DFT results

According to PBE0-D3(BJ)/SMD//B3LYP-D4, the cleavage of the Si–O bond by aqueous HF2⁻ in the Si(OSiH3)F2-OSiH3 cluster model of SiO2 (1 further explicit water, etchant at 1 mol/L, a second alternative to the lowest path found, associative path) (remark: this method missed its lab check; with so few waters the barrier may be far off) has an overall free-energy barrier ΔG‡ (25 °C, largest climb from the reactants or any earlier minimum) of 53.9 kJ mol⁻¹.

At the r2SCAN-D4/SMD//B3LYP-D4 level, the cleavage of the Si–O bond of Si(OH)3-OH by H3PO4 in the presence of H3O⁺ in water (3 additional explicit water molecules, 1 M preassociated etchant, associative pathway) (remark: this method missed its lab check) shows an overall free-energy barrier ΔG‡ (25 °C, largest climb from the reactants or any earlier minimum) of 54.2 kJ mol⁻¹ and a log10 of the Eyring rate constant per bond (s⁻¹) at 25 °C and 1 M preassociated etchant of 3.3.

According to ωB97M-V/SMD//B3LYP-D4, the aqueous cleavage of the Si-N bond of Si(OH)3-N(SiH3)2 (a cluster model of silicon nitride) by H2O2 (keeping its O-O bond) (3 further explicit waters, etchant at 1 mol/L, associative path) (remark: this method missed its lab check; ωB97M-V's Si-N barriers are far below those from measured etch rates) has an overall free-energy barrier ΔG‡ (25 °C, largest climb from the reactants or any earlier minimum) of 102.1 kJ mol⁻¹, a common logarithm of the transition-state theory (TST) rate per bond per second in 1 molar etchant at 25 °C of -5.1 and a common logarithm of the per-bond second-order rate constant k2 in L mol⁻¹ s⁻¹ (Eyring theory, 25 °C, infinite dilution) of -5.1.

At the PBE0-D3(BJ)/SMD//B3LYP-D4 level, the OH⁻/N(CH3)4⁺ etching of the Si-H bond of the SiH2(GeH3)-H cluster (model for SiGe) in water (3 additional explicit water molecules, 1 M preassociated etchant, associative pathway) (remark: this method missed its lab check) shows an overall free-energy barrier ΔG‡ (25 °C, largest climb from the reactants or any earlier minimum) of 70.2 kJ mol⁻¹ and a log10 of the Eyring rate constant per bond (s⁻¹) at 25 °C and 1 M preassociated etchant of 0.5.

At the LC-ωPBE-D3(BJ)/SMD//B3LYP-D4 level, aqueous Cd-S scission with H3PO4 as the etching species (Cd(OH)(H2O)2-SH cluster for CdS) (3 more waters included explicitly, 1 mol dm⁻³ etchant, proceeds directly with no adduct) (remark: this method missed its lab check; the metal has fewer neighbors than in many solids, so may react far more easily than its film; the metal may hold too few waters; ωB97M-V's barriers on metals are below measured ones) shows an overall free-energy barrier ΔG‡ (25 °C, largest climb from the reactants or any earlier minimum, even an off-pathway one) of 51.3 kJ mol⁻¹ and a common logarithm of the transition-state theory (TST) rate per bond per second in 1 molar etchant at 25 °C of 3.8.

At the r2SCAN-D4/SMD//B3LYP-D4 level, the GeH2(GeH3)-GeH3 + HF reaction in water (Ge-Ge cleavage, Ge cluster model) (4 more waters included explicitly, 1 mol dm⁻³ etchant, proceeds directly with no adduct) (remark: this method missed its lab check; a structure keeps a stray imaginary mode; ωB97M-V's barriers for Ge and SiGe are far above those from measured etch rates) shows an overall free-energy barrier ΔG‡ (25 °C, largest climb from the reactants or any earlier minimum) of 147.5 kJ mol⁻¹ and a common logarithm of the transition-state theory (TST) rate per bond per second in 1 molar etchant at 25 °C of -13.0.

At the PBE0-D3(BJ)/SMD//B3LYP-D4 level, the cleavage of the Si–O bond by aqueous OH⁻ in the SiF3-OSiH3 cluster model of SiO2 (6 extra explicit H2O, [etchant] = 1 M, associative pathway) (remark: this method missed its lab check) shows an overall free-energy barrier ΔG‡ (25 °C, largest climb from the reactants or any earlier minimum) of 52.0 kJ mol⁻¹ and a common logarithm of the transition-state theory (TST) rate per bond per second in 1 molar etchant at 25 °C of 3.7.

At the PBE0-D3(BJ)/SMD//B3LYP-D4 level, the aqueous cleavage of the Si-O bond of Si(OSiH3)2F-OSiH3 (a cluster model of SiO2) by H3PO4 with H3O⁺ (3 further explicit waters, etchant at 1 mol/L, its parts already together, associative path) (remark: this method missed its lab check) shows an overall free-energy barrier ΔG‡ (25 °C, largest climb from the reactants or any earlier minimum) of 70.1 kJ mol⁻¹ and a log10 of the Eyring rate constant per bond (s⁻¹) at 25 °C and 1 M preassociated etchant of 0.5.

At the PBE0-D3(BJ)/SMD//B3LYP-D4 level, Si-N bond breaking in silicon nitride (modeled by the cluster Si(NHSiH3)(OH)2-NHSiH3) by an aqueous etchant of HF plus HCl (3 additional explicit water molecules, 1 M preassociated etchant, associative pathway) (remark: this method missed its lab check; ωB97M-V's Si-N barriers are far below those from measured etch rates) shows an overall free-energy barrier ΔG‡ (25 °C, largest climb from the reactants or any earlier minimum) of 31.5 kJ mol⁻¹ and a log10 of the Eyring rate constant per bond (s⁻¹) at 25 °C and 1 M preassociated etchant of 7.3.

According to r2SCAN-D4/SMD//B3LYP-D4, the H2PO4⁻-induced splitting of the Si–N bond of the water-solvated silicon nitride cluster Si(NH2)2F-NHSiH3 (3 extra explicit H2O, [etchant] = 1 M, associative pathway) (remark: this method missed its lab check; probably overstates the barrier, as another protonated group would leave first; rough, as its top isn't a saddle; B3LYP-D4 and ωB97M-V disagree, so the saddle may be misplaced; ωB97M-V's Si-N barriers are far below those from measured etch rates) has an overall free-energy barrier ΔG‡ (25 °C, largest climb from the reactants or any earlier minimum, even an off-pathway one) of 59.1 kJ mol⁻¹ and a common logarithm of the transition-state theory (TST) rate per bond per second in 1 molar etchant at 25 °C of 2.4.

According to r2SCAN-D4/SMD//B3LYP-D4, the OH⁻/N(CH3)4⁺ etching of the Ge-H bond of the Ge(SiH3)3-H cluster (model for SiGe) in water (3 more waters included explicitly, 1 mol dm⁻³ etchant with its components already associated, proceeds directly with no adduct) (remark: this method missed its lab check; rough, as its top isn't a saddle; ωB97M-V's barriers for Ge and SiGe are far above those from measured etch rates) has an overall free-energy barrier ΔG‡ (25 °C, largest climb from the reactants or any earlier minimum) of 120.5 kJ mol⁻¹ and a log10 of the Eyring rate constant per bond (s⁻¹) at 25 °C and 1 M preassociated etchant of -8.3.

According to ωB97M-V/SMD//B3LYP-D4, aqueous Nb–N bond cleavage by H2O2 (O–O bond intact) in the NbO(OH)2-NHNbO(OH)2 cluster model of an oxidized niobium nitride surface (3 additional explicit water molecules, 1 M etchant, pathway in which the metal first binds the incoming group) (remark: this method missed its lab check; the metal has fewer neighbors than in many solids, so may react far more easily than its film; the metal may hold too few waters; ωB97M-V's barriers on metals are below measured ones; forms with a further bridge, which can be much lower, were left out) has an overall free-energy barrier ΔG‡ (25 °C, largest climb from the reactants or any earlier minimum) of 7.5 kJ mol⁻¹ and a common logarithm of the transition-state theory (TST) rate per bond per second in 1 molar etchant at 25 °C of 11.5.